DFT results

[WC] Ru3RhAu4 (C222): average DOS within approximately ±0.4 eV of the Fermi level = 1.223 states/eV per atom, mixing energy relative to RhAu and RuAu in the I41/amd structure = 8.109 meV atom⁻¹
[LDA] double perovskite Ba2MgTeO6 (remark: doubtful): hole effective mass m_h* harmonically averaged over directions = 1.157 m₀
[r²SCAN] orthorhombic Ba2SbAsO7 (Imma): electron band mass = 0.34 m₀
[PBEsol+DMFT] tetragonal HfFeNiSi2 (I-4m2): maximum long-time d-shell magnetic moment in the paramagnetic phase = 0.411 Bohr magnetons, largest instantaneous d-electron local moment = 1.676 Bohr magnetons, QP mass enhancement = 1.402
[r²SCAN] monoclinic SrAu2In5 (C2/m): formation enthalpy = -0.43 eV atom⁻¹
[vdW-DF] orthorhombic TaVPt6 (Cmmm), +0.8% biaxial strain in the (001) plane: magnetic moment = 0.12 μ_B/atom
[PET-OMat-S (machine-learned potential)] rhombohedral ordered AlP0.5As0.25Sb0.25 (R3m), at 4 GPa: mean atomic volume = 22.4 A^3/atom
[r²SCAN] cubic NaBaAs (F-43m): average κ_L at 300 K = 1.710 W/m·K, κ_l,avg (300 K, no isotope scattering) = 1.713 W/m·K
[HSE12s] trigonal SrAg2Se2 (P-3m1): calculated band gap = 1.61 eV
[SevenNet-0 (machine-learned potential)] tetragonal CoNi2Ga3 (P4/mmm) (remark: without LO-TO splitting): top zone-centre optical mode = 220 cm⁻¹
[AM05] GaB2NSb2 (P3m1): calculated band gap = 0.00 eV
[SG4] tetragonal Ti2CO (I41/amd): average DOS within approximately ±0.2 eV of the Fermi level = 0.380 states/eV per atom